Simulation summary

We ran PET-OMat-S (machine-learned potential) on Sn5Ge5Si6 (space group Cm) and found that its G_VRH is 34.08 GPa and its E_Hill is 84.42 GPa.